CsCl-type FeTi by EAM (force field) → longitudinal wave speed cL in a polycrystal 5.929 km s⁻¹, aggregate shear-wave velocity VS 3.014 km s⁻¹, Debye temperature derived from elastic moduli 416.6 K [measured: Debye temperature = 529 K (CsCl type, Mossbauer lattice temperature from 78-295 K slope, bare Fe atom mass assumed, 57Fe Mossbauer recoil-free fraction)]
cubic LiGaSi (F-43m) by PET-OMat-S (machine-learned potential) → longitudinal wave speed cL in a polycrystal 6.065 km s⁻¹, aggregate shear-wave velocity VS 3.717 km s⁻¹, Debye temperature derived from elastic moduli 475.9 K
monoclinic Nb2Mo2SeS5 (Pm) by GFN1-xTB (tight binding) → longitudinal wave speed cL in a polycrystal 4.720 km s⁻¹, aggregate shear-wave velocity VS 2.772 km s⁻¹, Debye temperature derived from elastic moduli 352.9 K
tetragonal In4AsP2N (P-42m) by PET-MAD-S 1.6 (machine-learned potential) → longitudinal wave speed cL in a polycrystal 4.595 km s⁻¹, aggregate shear-wave velocity VS 2.327 km s⁻¹, Debye temperature derived from elastic moduli 271.6 K
AlInGa6Sb6As2 (Imm2) by PET-MAD-S 1.6 (machine-learned potential) → longitudinal wave speed cL in a polycrystal 4.062 km s⁻¹, aggregate shear-wave velocity VS 2.303 km s⁻¹, Debye temperature derived from elastic moduli 250.4 K
A15 Ta3Sb by SevenNet-0 (machine-learned potential) → longitudinal wave speed cL in a polycrystal 4.676 km s⁻¹, aggregate shear-wave velocity VS 2.304 km s⁻¹, Debye temperature derived from elastic moduli 290.5 K
monoclinic InGa3S4 (Pm) by DFT (PBEsol) → longitudinal wave speed cL in a polycrystal 3.806 km s⁻¹, aggregate shear-wave velocity VS 2.337 km s⁻¹, Debye temperature derived from elastic moduli 279.5 K
3C-SiC by MACE-MPA-0+D3(BJ) (machine-learned potential) → longitudinal wave speed cL in a polycrystal 11.64 km s⁻¹, aggregate shear-wave velocity VS 7.065 km s⁻¹, Debye temperature derived from elastic moduli 1067 K [measured: longitudinal speed of sound = 11.2 km/s (cubic), Debye temperature = 1200 K (3C, 300 K); SiC (phase not stated): transverse speed of sound = 7.8 km/s (ceramic, armour-grade tile, density 3.154 g/cm3, ultrasonic)]
zincblende GaSb by DFT (PBEsol) (remark: doubtful: the k-mesh, or the interpolation on it, may be too coarse) → longitudinal wave speed cL in a polycrystal 3.599 km s⁻¹, aggregate shear-wave velocity VS 1.939 km s⁻¹, Debye temperature derived from elastic moduli 210.8 K [measured: longitudinal speed of sound = 4.26 km/s (298 K), transverse speed of sound = 2.52 km/s, Debye temperature = 265 K (bulk value)]
In4GaAlAs2P4 (Cm) by PET-OMAD-S (machine-learned potential) → longitudinal wave speed cL in a polycrystal 4.794 km s⁻¹, aggregate shear-wave velocity VS 2.602 km s⁻¹, Debye temperature derived from elastic moduli 297.7 K
cubic VFeSb by SevenNet-0 (machine-learned potential) → longitudinal wave speed cL in a polycrystal 4.299 km s⁻¹, aggregate shear-wave velocity VS 1.466 km s⁻¹, Debye temperature derived from elastic moduli 195.1 K
orthorhombic Sn2GeSi5 (Amm2) by PET-OMat-S (machine-learned potential) → longitudinal wave speed cL in a polycrystal 5.606 km s⁻¹, aggregate shear-wave velocity VS 3.287 km s⁻¹, Debye temperature derived from elastic moduli 374.8 K